rhombohedral Sc₄TiTa₃N₈ (space group R-3m, #166) / DFT (r2SCAN) / shear modulus: 175 GPa / E-modulus: 432 GPa / ν: 0.24 / mass density: 8.56 g/cm3 / inverse volume compressibility: 273 GPa / universal anisotropic index: 0.27
tetragonal La₄Bi₂O (space group I4/mmm, #139) / r2SCAN+rVV10 / real part of the relative permittivity at 633 nm: 4.9 / absorptive part ε_2 of the complex permittivity for 633 nm light: 9.7
hexagonal HfFeSn (space group P-62m, #189) / DFT (r2SCAN) / average volume per atom: 18 Å^3/atom
triclinic C₆H₆CdN₄O₄ (space group P-1, #2) / r2SCAN+rVV10 / C24: 2.4 GPa / C25: 1.4 GPa / C26: 0.7 GPa / C34: 4.3 GPa / C35: -5.9 GPa / C36: 0.8 GPa